α-Al2O3 (space group R-3c), Hf on Al's site next to Hf on Al's site, charge 0, spin 1, about Ci symmetry, nucleus: Al with 6 O at 1.84 to 1.99 Å, 3.27 Å from the atom with the most spin, mean of 2 alike
functional: PBEsol on HSE06 geometries
remark: the ground state is unsure; the isotropic part lacks core polarization
isotropic hyperfine parameter a for ²⁷Al: 16.1 MHz
²⁷Al dipolar hyperfine coupling b (A∥ = a_iso + 2b): 0.51 MHz